First-principles data

orthorhombic ordered Zr0.5Ti0.5Si in Pmc2_1, No. 26
functional: r2SCAN
average volume per atom: 16.3 Å^3/atom

orthorhombic B2AsSb in Pmm2, No. 25
functional: PBEsol
average volume per atom: 15.6 Å^3/atom

orthorhombic HfWO4 in Cmmm, No. 65, -1.5% biaxial strain in the (001) plane
functional: BLYP
average volume per atom: 12.3 Å^3/atom

Sn4S3SeTe4 in P3m1
functional: PBE+D3(BJ)
average volume per atom: 26.6 Å^3/atom

GdB12 in Fm-3m
functional: PBEsol
average volume per atom: 8.0 Å^3/atom

HfSi2O6 in C222, -0.8% biaxial strain in the (100) plane
functional: PBEsol
average volume per atom: 16.8 Å^3/atom

orthorhombic FeCoNi2 in Pmma, No. 51
functional: revPBE
average volume per atom: 11.4 Å^3/atom

orthorhombic GeSi2O6 in C222, No. 21, +2% uniaxial strain along [010]
functional: PET-MAD-S 1.6+D3(BJ) (machine-learned potential)
average volume per atom: 14.5 Å^3/atom